Computed values

Q: What does WC give for Fe4Pt5Pd (P4/mmm)?
A: The DOS within ~0.4 eV of E<sub>F</sub> is 0.904 states/eV per atom, the electron spin polarization in an energy window around E<sub>F</sub> is -22.46 % and the maximum spin magnetic moment on a single atom is 2.986 Bohr magnetons.